Computed values

Q: What does DFT (PBEsol) give for Os<sub>4</sub>Ga (I4/m)?
A: The volume is 14.0 Å³/atom.